Within HISS, HgNaCsTe2 [C2/m] is found to have a calculated largest E_g near the Fermi energy of 2.773 eV and a calculated energy of the lowest unoccupied state relative to the highest occupied state of 2.773 eV.
A (101) film of Nb2Co (about 10 Å thick) was studied in SG4, where its work function equals 4.04 eV.
Within DFT-r2SCAN, the (110) surface of MnFeS3 [P21/m] (11.2 Å film) is found to have a net spin moment of 1.25 μ_B/atom.
The (100) surface of Ba5Sr4 [I4/mmm] (7.2 Å film) was studied in vdW-DF-cx (remark: doubtful: it includes the strain energy of another functional's geometry), where its specific surface energy equals 0.70 J/m^2.
Pd3Np(0001) surface [P63/mmc] (thickness t = 7.1 Å) was studied in DFT-PBEsol, where its average DOS within approximately ±0.2 eV of the Fermi level equals 2.169 states/eV per atom, its near-E_F spin polarization equals 80.80 % and its maximum local spin moment equals 3.429 Bohr magnetons.
The (101) surface of Ba2La4As3N2 [I4/mmm] (9.5 Å film) was studied in PET-MAD-S 1.6 (machine-learned potential), where its specific surface energy equals 0.72 J/m^2.
Within DFT-HSE06, Cu2Au4Ni [I4/mmm] is found to have an average DOS within approximately ±0.4 eV of the Fermi level of 0.280 states/eV per atom.
Within vdW-DF2, Al2CuNiCo(11-20) surface [P3m1] (thickness t = 7.8 Å) is found to have a specific surface energy of 1.33 J/m^2.
Ag2SbS3(100) surface [Imm2] (thickness t = 9.2 Å) was studied in r2SCAN+SOC (remark: doubtful: it includes the strain energy of another functional's geometry), where its specific surface energy equals 0.18 J/m^2.
Within vdW-DF-cx, a (110) slab of Cu4Ni (slab thickness ca. 8 Å, Miller indices {210} in the underlying cubic lattice, Co substitution at the outermost Cu positions) is found to have an average DOS within approximately ±0.2 eV of the Fermi level of 1.345 states/eV per atom, a near-E_F spin polarization of -72.19 % and a maximum local spin moment of 1.895 Bohr magnetons.
Within AM05, SnHgNa2Se4(100) surface [I-4] (thickness t = 16.8 Å) is found to have an ionization potential of 5.44 eV.
Within PET-OMAD-S+D3(BJ) (machine-learned potential), a neutral Se vacancy (next to 1 Cu, 1 Hf and 2 In) in CuInHfSe4 [Imma] (28-atom cell, from the pure elements) is found to have a defect formation enthalpy ΔH_f of 2.80 eV.
Co2NiGe2 [Pmma] was studied in DFT (LDA), where its average DOS within approximately ±0.4 eV of the Fermi level equals 0.732 states/eV per atom.
Within HSE06+SOC, I_Te in MnCd4Se4Te [I-4] (sublattice concentration 1/4) is found to have a calculated largest E_g near the Fermi energy of 1.077 eV, a maximum local spin moment of 4.492 Bohr magnetons and a maximum magnitude of the site-projected orbital moment of 0.005 Bohr magnetons.
Neutral Vac_Y in Tl2YNaCl6 [R-3] (40-atom supercell, referenced to the pure elements) was studied in PET-OMat-S (machine-learned potential), where its defect formation enthalpy ΔH_f equals 9.82 eV.
Within PBEsol+DMFT, Co2Cu3 [C2/m] is found to have a largest lasting magnetic moment of any d shell in the paramagnetic regime of 0.873 Bohr magnetons, a largest instantaneous d-shell magnetic moment of 1.623 Bohr magnetons and a mass enhancement factor of 2.411.